r²SCAN run on CrNi2B4 [Immm] finished: maximum spin moment within an atomic sphere = 1.76 μB
r²SCAN run on Cr2Na3S6Sc [C2/m] finished: maximum spin moment within an atomic sphere = 2.80 μB
r2SCAN+rVV10 run on C5H9Br4FeN2 [P21] finished: maximum spin moment within an atomic sphere = 3.77 μB, relative energy of the lowest-lying non-altermagnetic spin structure (lowest altermagnet taken as zero) = -0.5 meV per magnetic atom
r2SCAN+U run on BaFe2O5Y [P4/mmm] finished: maximum spin moment within an atomic sphere = 3.67 μB
r²SCAN run on InIr2O6 [P21/m] finished: maximum spin moment within an atomic sphere = 0.20 μB
r2SCAN+U run on MgV4O8F4 [P1] finished: maximum spin moment within an atomic sphere = 0.75 μB
r2SCAN+U run on LuO4U [R-3m] finished: maximum spin moment within an atomic sphere = 0.86 μB
r2SCAN+rVV10 run on CsMgPuSe3 [Cmcm] finished: maximum spin moment within an atomic sphere = 4.83 μB, relative energy of the lowest-lying non-altermagnetic spin structure (lowest altermagnet taken as zero) = -3.1 meV per magnetic atom